Computed values

Task: estimate the rev-vdW-DF2 result for Ir(CH₂CHCH₂) on the Si-terminated IrSi(011) surface (axes b < a < c).
Answer: shortest bond from adsorbate Ir to surface Si 2.28 Å, shortest bond from adsorbate Ir to surface Ir 2.75 Å, longest Ir-C bond length within the adsorbate 2.19 Å, C-H bond length within the adsorbate 1.09 Å and C-C bond length within the adsorbate 1.43 Å